{"compound": "Ti2AgC", "space_group": "P63/mmc", "method": "r2SCAN", "mean Bader charge (Ti) [e]": 1.47, "mean Bader charge (Ag) [e]": -0.86, "mean Bader charge (C) [e]": -2.09}
{"compound": "Li2Cr2SnO6", "space_group": "Cmce", "method": "r²SCAN+U", "energy above hull [meV/atom]": 106, "density [g/cm³]": 4.67, "formation energy with spin-orbit coupling [eV/atom]": -2.182}
{"compound": "tetragonal Au2Mg9Sr", "space_group": "I4_1/amd", "method": "r2SCAN", "interband ε2 (3 eV)": 6.6, "interband ε2 (5 eV)": 2.1}
{"compound": "monoclinic UAlSr2S6", "space_group": "P2_1/c", "method": "r²SCAN shifted to the HSE06 gap", "calculated onset above band gap [eV]": 0.59, "onset of direct absorption at 10 per μm [eV]": 3.12, "direct absorption at 589 nm [per μm]": 0.00, "efficiency of an ideal solar cell 0.5 μm thick by direct absorption [%]": 4.9}
{"compound": "monoclinic CeKRb2F6", "space_group": "P2_1/c", "method": "r²SCAN+U", "electrons per atom (filled shells, Rb 4p)": 6.0, "band centre from the valence band top (filled shells, Rb 4p) [eV]": -11.61, "electrons per atom (filled shells, K 3p)": 6.0, "band centre from the valence band top (filled shells, K 3p) [eV]": -13.76, "electrons per atom (filled shells, Ce 5d)": 1.0, "band centre from the valence band top (filled shells, Ce 5d) [eV]": -5.86}
{"compound": "orthorhombic ytterbium(II) borohydride (Yb(BH4)2)", "space_group": "Fddd", "method": "r²SCAN shifted to the HSE06 gap", "refractive index at 589 nm (along a)": 1.82, "refractive index at 589 nm (along b)": 1.89, "refractive index at 589 nm (along c)": 1.85}
{"compound": "orthorhombic NpTl2F6", "space_group": "Cmcm", "method": "r2SCAN", "volume [Å³ per atom]": 17.4}
{"compound": "Pd4AuSe", "space_group": "C2/c", "method": "r2SCAN", "plasma frequency [eV]": 3.70, "rms Fermi velocity [×10⁵ m/s]": 3.92, "resistivity times mean free path [×10⁻¹⁶ Ω m²]": 15.1, "lowest plasma frequency [eV]": 3.41, "highest plasma frequency [eV]": 4.14, "resistivity times mean free path along best axis [×10⁻¹⁶ Ω m²]": 13.3}
{"compound": "CsCuScBr6", "space_group": "P1", "method": "r²SCAN+rVV10", "site moments (Cu) [μB]": 0.49}
{"compound": "triclinic Na3VSi4O11·H2O", "space_group": "P-1", "method": "r²SCAN+U", "mean Bader charge (Na) [e]": 0.90, "mean Bader charge (V) [e]": 2.04, "mean Bader charge (H) [e]": 0.62, "mean Bader charge (Si) [e]": 3.33, "mean Bader charge (O) [e]": -1.61}
{"compound": "Mg2MnPd6", "space_group": "P42/mnm", "method": "r2SCAN", "formation energy [eV per atom]": -0.52}
{"compound": "cubic Pd3Zr", "space_group": "Pm-3m", "method": "r2SCAN", "mean Bader charge (Zr) [e]": 1.80, "mean Bader charge (Pd) [e]": -0.60}
{"compound": "monoclinic ordered In3.5Ga1.5Sn", "space_group": "P2/m", "method": "r2SCAN", "states at Fermi level with spin-orbit coupling [per eV per atom]": 0.42}
{"compound": "monoclinic Ir3InBa4O12", "space_group": "C2/m", "method": "HSE06", "sizes of the largest moments within atomic spheres (Ir) [μB]": 0.65, "sizes of the largest moments within atomic spheres (O) [μB]": 0.12}
{"compound": "hexagonal RuUSb", "space_group": "P-62m", "method": "r2SCAN", "resistivity times mean free path along worst axis [×10⁻¹⁶ Ω m²]": 43.5, "spin polarisation of current [%]": -41}
{"compound": "SrHfSiO5", "space_group": "C2/c", "method": "r2SCAN", "hole mass (along c) [m_e]": 0.49, "hole mass (normal to the bc plane) [m_e]": 28}
{"compound": "C15H13ClN4O2", "space_group": "P-1", "method": "r²SCAN + SOC", "r2SCAN gap with the coupling [eV]": 2.71}
{"compound": "Cu5Au3Zn3", "space_group": "Cm", "method": "r2SCAN", "mean Bader charge (Cu) [e]": 0.12, "mean Bader charge (Au) [e]": -0.57, "mean Bader charge (Zn) [e]": 0.37}
{"compound": "Y2SnS", "space_group": "R3m", "method": "r2SCAN", "states at the Fermi level [per eV per atom]": 0.55}
{"compound": "ZrAu2Zn3", "space_group": "P6/mmm", "method": "r2SCAN", "resistivity times mean free path along worst axis [×10⁻¹⁶ Ω m²]": 21.6}
{"compound": "cubic Co3YC", "space_group": "Pm-3m", "method": "r2SCAN", "mean spins with what they induce (Co) [μB]": 1.21}
{"compound": "hexagonal AlNi6Ta", "space_group": "P6_3/mmc", "method": "r2SCAN", "colour CIELAB (L*)": 82, "colour CIELAB (a*)": 1, "colour CIELAB (b*)": 0.00, "colour CIELAB (C*)": 1}
{"compound": "orthorhombic Rb2BiI5O15", "space_group": "Aem2", "method": "r2SCAN", "gap slope with pressure [meV/GPa]": -55.2, "calculated gap slope with log volume [eV]": 1.52, "calculated least direct gap slope with log volume [eV]": 1.92, "hydrostatic bulk modulus [GPa]": 27.6}
{"compound": "triclinic AlGaMo", "space_group": "P1", "method": "r2SCAN", "electrons per atom (filled shells, Mo 4d)": 5.5, "band centre from the Fermi level (filled shells, Mo 4d) [eV]": -2.15, "electrons per atom (filled shells, Ga 4s)": 1.0, "band centre from the Fermi level (filled shells, Ga 4s) [eV]": -6.76, "electrons per atom (filled shells, Ga 4p)": 2.1, "band centre from the Fermi level (filled shells, Ga 4p) [eV]": -3.65}